DFT results

RPBE//r2SCAN+rVV10 gives the reaction ZnCl2(NMe3)* + 2 H* (on O) → Zn vacancy holding 2 H + ZnCl2(NMe3)(g) at a top Zn atom (originally bonded to 3 O) on pristine wurtzite ZnO(10-10) (cell area 1.34 nm²) (remark: not checked against measurements; a state may be metastable) a desorption energy of the etch product of 1.33 eV.